Q: What does r2SCAN+rVV10 give for hexagonal K₃Sb?
A: The Vzz(Sb) is 2.96 ×10²¹ V/m², the ηQ(Sb) is 0.00, the magnitude of the Sb quadrupole coupling constant is 38.8 MHz and the highest NQR transition frequency for Sb is 11.7 MHz.

Task: estimate the DFT-r2SCAN result for Y4Pt3Si (space group Pmm2).
Answer: average imaginary part of the interband relative permittivity (800–2500 nm) 30

Task: estimate the r2SCAN+U result for InNp₃O₁₂Rb₂ (space group No. 12).
Answer: total magnetic moment per atom 0.00 Bohr magnetons per atom

Q: What does r2SCAN+rVV10 give for Rb2ZnGeS4 (space group Fddd)?
A: The Bader partial charge averaged over Rb sites is 0.84 e, the Bader partial charge averaged over Zn sites is 0.93 e, the Bader partial charge averaged over Ge sites is 1.40 e and the Bader partial charge averaged over S sites is -1.00 e.

Task: estimate the DFT-r2SCAN result for LaPt₂Si₂Y (space group No. 164).
Answer: ΔHf -1.24 eV/atom

Q: What does r2SCAN+U+rVV10 give for Ag₃Cl₈Cr (space group No. 21)?
A: The nearest-neighbour Cr–Cl distance is 2.35 Å and the nearest-neighbour Ag–Cl distance is 2.46 Å.

Q: What does DFT-r2SCAN give for Ti4TaRu (space group C2/m)?
A: The volume per atom is 16.3 Å³/atom.

Q: What does DFT-r2SCAN give for PPuRh (space group No. 194)?
A: The total magnetic moment per atom is 0.00 Bohr magnetons per atom.

Task: estimate the DFT-r2SCAN result for N₈Na₄NpU₃ (space group No. 166).
Answer: average electron effective mass 22.00 mₑ

Q: What does DFT-r2SCAN give for AuO₂Ra (space group No. 12)?
A: The me* (7° from a*) is 0.56 mₑ, the electron mass 7° off the c-axis is 2.8 mₑ and the effective electron mass in the b direction is 4.5 mₑ.

Q: What does r2SCAN+rVV10 give for SbCl3F2 (space group I-4)?
A: The average electron effective mass is 0.76 mₑ.

Task: estimate the r2SCAN+U+rVV10 result for Cl₆CrNaSc (space group No. 15).
Answer: energy above the convex hull 4 meV atom⁻¹ and crystal density 2.58 g/cc

Task: estimate the r2SCAN+rVV10 result for As₃Ca₂La₄N₂ (space group No. 139).
Answer: Vzz(Ca) -7.06 ×10²¹ V/m², ηQ(Ca) 0.00, magnitude of the Ca quadrupole coupling constant 6.97 MHz, highest NQR transition frequency for Ca 1.49 MHz, Vzz(La) -25.3 ×10²¹ V/m² and ηQ(La) 0.34

Q: What does r2SCAN+rVV10 give for GeLa₄P₂ (space group No. 63)?
A: The 11 component of the elastic stiffness tensor in Voigt notation is 112 GPa, the 12 component of the elastic stiffness tensor in Voigt notation is 47.7 GPa, the 13 component of the elastic stiffness tensor in Voigt notation is 32.6 GPa, the 22 component of the elastic stiffness tensor in Voigt notation is 86.9 GPa, the 23 component of the elastic stiffness tensor in Voigt notation is 48.8 GPa and the 33 component of the elastic stiffness tensor in Voigt notation is 85.0 GPa.

Task: estimate the DFT-r2SCAN result for CuGa2Se3S (space group P1).
Answer: B 39.6 GPa

Q: What does DFT-r2SCAN give for ScTiPd2 (space group Fm-3m)?
A: The Sc 3d PDOS per atom integrated over occupied states is 1.8, the mean energy of the filled scandium 3d states measured from the Fermi level is -2.71 eV, the Ti 3d PDOS per atom integrated over occupied states is 2.8, the mean energy of the filled titanium 3d states measured from the Fermi level is -1.92 eV, the Pd 4d PDOS per atom integrated over occupied states is 9.3 and the mean energy of the filled palladium 4d states measured from the Fermi level is -3.88 eV.

Task: estimate the r2SCAN+U result for CoLa₄Mn₃O₁₂ (space group No. 2).
Answer: total magnetic moment per atom 0.70 Bohr magnetons per atom

Q: What does DFT-r2SCAN give for Ga₆Rh₅ (space group No. 71)?
A: The ⟨V_Bader⟩(Rh) is 16.9 Å3 and the ⟨V_Bader⟩(Ga) is 12.2 Å3.

Q: What does DFT-r2SCAN give for IrMg₂Sr (space group No. 63)?
A: The Ir 5d PDOS per atom integrated over occupied states is 8.9 and the mean energy of the filled iridium 5d states measured from the Fermi level is -1.99 eV.

Q: What does DFT-r2SCAN give for Ag₄Ba₂InZn₃ (space group No. 115)?
A: The interband imaginary permittivity ε″ at 0.5 eV is 80, the interband imaginary permittivity ε″ at 0.75 eV is 53, the interband imaginary permittivity ε″ at 1 eV is 37, the interband imaginary permittivity ε″ at 1.25 eV is 30, the interband imaginary permittivity ε″ at 1.5 eV is 25 and the interband imaginary permittivity ε″ at 2 eV is 17.

Task: estimate the DFT-r2SCAN result for Bi₂InPd₅ (space group No. 139).
Answer: bandwidth of hyperbolic dispersion 0.00 eV and average imaginary part of the interband relative permittivity (800–2500 nm) 47

Task: estimate the DFT-r2SCAN result for Ca₄CuZn (space group No. 123).
Answer: Cu 3d PDOS per atom integrated over occupied states 9.9, mean energy of the filled copper 3d states measured from the Fermi level -2.79 eV, Zn 3d PDOS per atom integrated over occupied states 10 and mean energy of the filled zinc 3d states measured from the Fermi level -7.16 eV

Task: estimate the DFT-r2SCAN result for Cr₃Ir₇ (space group No. 12).
Answer: ⟨V_Bader⟩(Cr) 9.0 Å3 and ⟨V_Bader⟩(Ir) 15.8 Å3

Q: What does DFT-r2SCAN give for Mg5PdPb (space group P4/mmm)?
A: The ħω_p (intraband, unscreened) is 5.06 eV, the smallest eigenvalue of the unscreened plasma frequency tensor is 4.86 eV, the energy of the lowest plasmon mode is 11.53 eV, the localized surface plasmon resonance quality factor −ε1/ε2 at 633 nm is 0.35, the solar absorptance of an opaque sample is 33 % and the T_vis of a 10 nm film is 13 %.